| Compound | Symmetry | Functional | Result |
|---|---|---|---|
| BaAcTe4 | P4mm | r²SCAN+rVV10 | transport spin polarization (negative if minority spins dominate) 0.0 %; root mean square Fermi velocity 6.67 10⁵ m/s; minimum plasma energy ħω_p over all directions 1.29 eV; ρλ product 25.2 10⁻¹⁶ Ω m²; minimum ρλ over the transport axes 18.2 10⁻¹⁶ Ω m²; ρ0λ along the worst transport axis 105.8 10⁻¹⁶ Ω m² |
| Sc2ZrSi2 | P4/mbm | r2SCAN meta-GGA | transport spin polarization (negative if minority spins dominate) 0.0 %; minimum plasma energy ħω_p over all directions 2.65 eV; largest principal value of the plasma frequency tensor 2.85 eV; ρλ product 19.4 10⁻¹⁶ Ω m²; minimum ρλ over the transport axes 17.0 10⁻¹⁶ Ω m²; ρ0λ along the worst transport axis 20.8 10⁻¹⁶ Ω m² |
| SrInGe | Pnma | r²SCAN+rVV10 | transport spin polarization (negative if minority spins dominate) 0.0 %; root mean square Fermi velocity 7.51 10⁵ m/s; minimum plasma energy ħω_p over all directions 2.29 eV; ρλ product 28.7 10⁻¹⁶ Ω m²; minimum ρλ over the transport axes 14.8 10⁻¹⁶ Ω m²; ρ0λ along the worst transport axis 64.3 10⁻¹⁶ Ω m² |
| Ta2Nb3S2 | I4/mmm | r2SCAN meta-GGA | transport spin polarization (negative if minority spins dominate) 0.0 %; minimum plasma energy ħω_p over all directions 2.45 eV; largest principal value of the plasma frequency tensor 4.21 eV; ρλ product 18.4 10⁻¹⁶ Ω m²; ρλ product along the best axis 14.6 10⁻¹⁶ Ω m²; ρ0λ along the worst transport axis 39.3 10⁻¹⁶ Ω m² |
| Sr6AgInN2 | P-6m2 | r2SCAN meta-GGA | transport spin polarization (negative if minority spins dominate) 0.0 %; minimum plasma energy ħω_p over all directions 0.83 eV; largest principal value of the plasma frequency tensor 0.97 eV; ρλ product 149.1 10⁻¹⁶ Ω m²; minimum ρλ over the transport axes 138.9 10⁻¹⁶ Ω m²; ρ0λ along the worst transport axis 174.5 10⁻¹⁶ Ω m² |
| Y3Ni3Ga | Cmcm | r²SCAN+rVV10 | transport spin polarization (negative if minority spins dominate) 0.0 %; root mean square Fermi velocity 2.93 10⁵ m/s; minimum plasma energy ħω_p over all directions 2.34 eV; ρλ product 19.0 10⁻¹⁶ Ω m²; minimum ρλ over the transport axes 13.3 10⁻¹⁶ Ω m²; ρ0λ along the worst transport axis 24.5 10⁻¹⁶ Ω m² |
| KZrSe2 | P6_3/mmc | r2SCAN meta-GGA | transport spin polarization (negative if minority spins dominate) 0.0 %; minimum plasma energy ħω_p over all directions 1.13 eV; largest principal value of the plasma frequency tensor 4.12 eV; ρλ product 21.4 10⁻¹⁶ Ω m²; minimum ρλ over the transport axes 14.8 10⁻¹⁶ Ω m²; ρ0λ along the worst transport axis 193.5 10⁻¹⁶ Ω m² |
| Pd4AuBi2 | C2/m | r²SCAN+rVV10 | transport spin polarization (negative if minority spins dominate) 0.0 %; root mean square Fermi velocity 5.49 10⁵ m/s; minimum plasma energy ħω_p over all directions 3.41 eV; ρλ product 14.8 10⁻¹⁶ Ω m²; minimum ρλ over the transport axes 12.6 10⁻¹⁶ Ω m²; ρ0λ along the worst transport axis 22.4 10⁻¹⁶ Ω m² |
| In13N3 | R3m | r²SCAN+rVV10 | transport spin polarization (negative if minority spins dominate) 0.0 %; root mean square Fermi velocity 10.71 10⁵ m/s; minimum plasma energy ħω_p over all directions 2.06 eV; ρλ product 18.9 10⁻¹⁶ Ω m²; minimum ρλ over the transport axes 13.5 10⁻¹⁶ Ω m²; ρ0λ along the worst transport axis 95.6 10⁻¹⁶ Ω m² |
| Ru2VGa | Fm-3m | r2SCAN meta-GGA | transport spin polarization (negative if minority spins dominate) 0.0 %; minimum plasma energy ħω_p over all directions 2.13 eV; largest principal value of the plasma frequency tensor 2.13 eV; ρλ product 46.0 10⁻¹⁶ Ω m²; minimum ρλ over the transport axes 46.0 10⁻¹⁶ Ω m²; ρ0λ along the worst transport axis 46.0 10⁻¹⁶ Ω m² |
| LuIrGe | Pnma | r²SCAN+rVV10 | transport spin polarization (negative if minority spins dominate) 0.0 %; root mean square Fermi velocity 3.85 10⁵ m/s; minimum plasma energy ħω_p over all directions 1.99 eV; ρλ product 33.6 10⁻¹⁶ Ω m²; minimum ρλ over the transport axes 27.5 10⁻¹⁶ Ω m²; ρ0λ along the worst transport axis 44.1 10⁻¹⁶ Ω m² |
| Sr2Ag2Te | P-3m1 | r²SCAN+rVV10 | transport spin polarization (negative if minority spins dominate) 0.0 %; root mean square Fermi velocity 7.76 10⁵ m/s; minimum plasma energy ħω_p over all directions 0.26 eV; ρλ product 34.3 10⁻¹⁶ Ω m²; minimum ρλ over the transport axes 23.0 10⁻¹⁶ Ω m²; largest principal value of the plasma frequency tensor 4.17 eV |